Co3 O6 Rb1 [C2/m] (+1% biaxial strain in the (010) plane) was studied in DFT-PBEsol, where its net magnetic moment μ equals 0.20 μB per atom.
Within DFT-HSE06, Fe1 I1 S2 [C2/m] (+4.5% biaxial strain in the (001) plane, other dimensions held) is found to have a net magnetic moment μ of 0.00 μB per atom.
Within DFT-PBEsol, Co6 Mn1 Pd5 [Cmmm] is found to have a net magnetic moment μ of 1.29 μB per atom.
Ta2RuCo [P4/mmm] (at 12 GPa) was studied in WC, where its net magnetic moment μ equals 0.00 μB per atom.
NiMoF6 [R-3] (+2.4% uniaxial strain along [0001], other dimensions held) was studied in DFT-r2SCAN, where its net magnetic moment μ equals 0.00 μB per atom.
Within MS-PBEl, Co2 Rb1 Se2 [I4/mmm] (on the lattice of CsCo2Se2) (remark: doubtful: it relaxed to a cell whose proportions differ from the given one's by over 8%) is found to have a net magnetic moment μ of 0.97 μB per atom.
Hg1 Mn1 Se1 Te1 [P-4m2] was studied in DFT-PBEsol (remark: not the ground state), where its net magnetic moment μ equals 1.24 μB per atom.
Within DFT-PBEsol, PuO [R-3m] (+1.6% uniaxial strain along [1-100]) is found to have a net magnetic moment μ of 0.00 μB per atom.